Calculated properties

YScB₄ (Pmmm), superlattice, 1/1 stacking; DFT (PBEsol); average DOS within approximately ±0.4 eV of the Fermi level 0.327 states/eV per atom; modulus of rigidity (Hill average) 173.1 GPa; aggregate Young's modulus Y (VRH) 395.4 GPa; Drude ħω_p (rms average over x, y and z) 5.024 eV; bulk resistivity × MFP, directional mean 11.27 10⁻¹⁶ Ω m²; νH 0.142
Hf₂GeAs₃ (P4̄m2); DFT-LDA (remark: doubtful); average DOS within approximately ±0.4 eV of the Fermi level 0.337 states/eV per atom
theta-TaN; HSE06 hybrid DFT; average DOS within approximately ±0.4 eV of the Fermi level 0.024 states/eV per atom; largest normal-mode wavenumber at the simulation cell's Brillouin-zone center 610.0 cm-1
Ti₈NbVCo₂ (I4/mmm), under biaxial strain of +2% in the (001) plane; HSE06 hybrid DFT; average DOS within approximately ±0.4 eV of the Fermi level 1.127 states/eV per atom
Ta₂TiMo₉ (Immm); LDA (VWN); average DOS within approximately ±0.4 eV of the Fermi level 0.592 states/eV per atom
Ca₂Ag (I4/mcm); r²SCAN+rVV10; average DOS within approximately ±0.4 eV of the Fermi level 0.728 states/eV per atom
MoSn₃S₆Se₂ (C2/m); DFT (PBEsol); average DOS within approximately ±0.4 eV of the Fermi level 0.514 states/eV per atom; modulus of rigidity (Hill average) 21.11 GPa; aggregate Young's modulus Y (VRH) 52.75 GPa; νH 0.250; isotropic aggregate VP 3.652 km s⁻¹; transverse acoustic velocity vT in polycrystalline form 2.109 km s⁻¹
Mg₂CdSc₆Zn₃ (Cmmm); DFT (PBEsol); average DOS within approximately ±0.4 eV of the Fermi level 0.918 states/eV per atom; modulus of rigidity (Hill average) 35.35 GPa; aggregate Young's modulus Y (VRH) 90.26 GPa; largest normal-mode wavenumber at the simulation cell's Brillouin-zone center 263.1 cm-1; mixing enthalpy with respect to P4/mmm MgSc₂Zn and P4/mmm CdSc₂Zn -1.848 meV atom⁻¹; νH 0.277
Mg4Au4Al3Ga (P-43m); DFT (PBEsol); average DOS within approximately ±0.4 eV of the Fermi level 0.382 states/eV per atom; largest normal-mode wavenumber at the simulation cell's Brillouin-zone center 285.1 cm-1; mixing enthalpy with respect to F4̄3m MgAuGa and F4̄3m MgAuAl -1.130 meV atom⁻¹
CuAu-I-type MnPt; optB88-vdW; average DOS within approximately ±0.4 eV of the Fermi level 0.559 states/eV per atom; highest spin magnetic moment among all atomic sites 3.608 Bohr magnetons [expt.: ordered moment = 4.3 μB (for Mn, neutron diffraction)]
CaCdCu₄O₆ (Pmm2), under biaxial strain of +3% in the (100) plane; HSE06 hybrid DFT; average DOS within approximately ±0.4 eV of the Fermi level 0.208 states/eV per atom; E(ε) − E(0) 7.574 meV atom⁻¹; average of the two in-plane principal stresses (tension taken as positive) 3.246 GPa
Y₂Ag₄GaSi₃ (Amm2); HSEsol; average DOS within approximately ±0.4 eV of the Fermi level 0.221 states/eV per atom; mixing enthalpy with respect to I4/mmm YAg₂Si₂ and I4/mmm YAg₂Ga₂ -9.685 meV atom⁻¹